HSE06 run on monoclinic HfO2 (space group P2_1/c), V_O-Sc_Hf complex, oxygen site having 4 hafnium neighbours, mean distance 2.20 Å, excess of spin-up over spin-down worth 1 μB at charge 0 and 0 μB at charge -1, charge 0 relaxed to a metastable form (remark: the host also self-traps holes; such barriers missed their lab check, and real ones can be far lower) finished: hole capture barrier from Marcus theory (initial charge state -1) = 2.30 eV
r2SCAN+rVV10 run on a-SiO2 (normal density, bond-switching model), one HCl molecule (remark: not checked against measurements; the glass is a bond-switching model) finished: ΔE_sol (free gas → lowest-energy site, negative if exothermic, median over 5 cells) = -0.44 eV, E_sol + ΔZPE (lowest-energy site, free-gas reference, negative if bound, median of 5 cells) = -0.39 eV